TASK on r2SCAN geometries predicts that silicon-doped GaP (F-43m) with a dopant concentration of 3.9×10²⁰ atoms/cm³ (1.56% of the phosphorus replaced) (periodic dopants in the neutral charge state, lattice vectors of the r2SCAN-relaxed undoped host, spin-orbit effects omitted) (remark: not checked against measurements) has a number of free holes per dopant of 1.

RPBE gives a single Ni adatom on the Pt(100) surface (remark: the same calculation in r2SCAN+rVV10 missed its lab check on barriers) a hopping diffusion barrier in the easiest direction of 0.902 eV and a barrier for exchange with a surface atom of 0.514 eV.

DFT (r2SCAN) gives As substituting for Ga near the interface between Al2O3 and As-terminated In0.5Ga0.5As(001) (5.5 Å inside the In0.5Ga0.5As from interface 1, where its top As-terminated (001) surface meets Al2O3) (remark: one site in one model; the same calculation in HSE06 missed its lab check) a transition level above valence band of In0.5Ga0.5As (+1/0) of 0.03 eV.

DFT (r2SCAN) gives an In atom (bonded to 5 O; 3.97 Å from the defect) at an O vacancy (charge +2; the missing O was bonded to 1 In and 2 Ga; nearest metals In at 1.8 Å, Ga at 2.2 Å, Ga at 2.5 Å, In at 3.2 Å and Ga at 3.5 Å) in amorphous indium gallium zinc oxide with an atomic ratio of In:Ga:Zn = 1:4:1 (remark: such values missed their lab check, which had only other elements; a learned potential made the glass; includes a lasting rearrangement of the glass) a quadrupole coupling C_Q of ¹¹⁵In of 134 MHz and a field-gradient asymmetry η of 0.56.

PBEsol ΔSCF on r2SCAN+rVV10 geometries predicts that an I atom (bonded to 2 Ta of the surface) of reacted HI (split into I (on Ta) and H (on Ta)) on clean c-TaN(100) with a distorted structure (0.65 nm⁻² coverage) (remark: not checked against measurements; the thin slab distorts; the surface is metastable, as it has a lower form; the slab is probably too thin, so it may be 0.4 eV off; other products may be lower) has a core-level I 3d5/2 binding-energy shift (relative to I bonded to H in gaseous HI, after adding the adsorbate-free surface's work function) of -4.26 eV.

DFT-PBEsol gives the band of the bend of CH bonded to two C and Hf (mixed with the C-C stretch of CH bonded to two C and Hf; the 3rd highest in wavenumber of 6 such; 4 modes per cell) at the reacting site before the step O-Hf(C5H5)2Cl* + H2O → O-Hf(C5H5)2(OH)* + HCl (earlier: HfCp2Cl2 binds at O-H and loses Cl as HCl) on hydroxylated α-cristobalite SiO2(101) (single silanols, 4.9 OH/nm²) (A_cell = 1.6 nm²) (remark: not checked against measurements) an infrared intensity (per cell, field normal to the surface) of 3.5 km/mol.

r2SCAN+rVV10 gives the band of the O-H stretch of OH bonded to two Ir (one mode per cell) at the reacting site before the step OH* → O* + H* (earlier: OH is adsorbed alone) on bare Ir(111) (1.0 nm² cell) (remark: not checked against measurements) an infrared intensity (per cell, field normal to the surface) of 7.5 km/mol.

DFT (r2SCAN) gives aluminum phosphide (F-43m, #216) (under uniaxial tension along [110], all other stress components relaxed) a lowest phonon frequency (over a small supercell's wavevectors without the translations, negative if imaginary, at 22.5% tensile strain) of 3.30 THz.

hybrid DFT (HSE06) predicts that a regular O atom (as a self-trapping site) near the interface of amorphous Al2O3 on amorphous InGa3Zn2O8 (z = 1.9 Å into a-Al2O3 (z = 0 at interface 2), bonding neighbors: 2 Al) (remark: one site in one model; the glass itself may hold the carrier; this method missed its lab check) has a transition level above valence band of amorphous InGa3Zn2O8 (+2/+1) of 0.76 eV, a transition level below conduction band of amorphous InGa3Zn2O8 (+2/+1) of 2.10 eV, a transition level above valence band of amorphous Al2O3 (+2/+1) of 0.42 eV, a transition level below conduction band of amorphous Al2O3 (+2/+1) of 5.02 eV, a transition level above valence band of amorphous InGa3Zn2O8 (+1/0) of 0.86 eV and a transition level below conduction band of amorphous InGa3Zn2O8 (+1/0) of 2.00 eV.

HSE06 on r2SCAN+rVV10 geometries gives (In, Ta) co-doped SrHfO3 perovskite (1 In and 1 Ta on Hf sites per 8 f.u.) (energetically most favorable arrangement found, stress-free cell (P-1)) (remark: not checked against measurements) a calculated band gap of 4.82 eV.

rev-vdW-DF2 predicts that Mn_2/ML-MoSe2 (ML = monolayer) (unreacted on the surface) (remark: the same calculation in r2SCAN+rVV10 missed its lab check; rests on an intact structure that is metastable against reacting with the surface) has an energy of the heaped or upright form less the flat-lying form of 0.16 eV.

HSE06 ΔSCF on r2SCAN+rVV10 geometries gives a Cl atom (bonded to Al of the surface) of reacted BCl3 (split into BCl2 (on O) and Cl (on Al)) on hydroxylated α-Al2O3(0001) substrate with 5.1 × 10¹⁴ terminal and 5.1 × 10¹⁴ bridging OH groups per cm² (0.73 nm⁻² coverage) (remark: not checked against measurements; other products may be lower) a core-level Cl 2p3/2 binding-energy shift (relative to Cl bonded to B in gaseous BCl3) of -2.38 eV.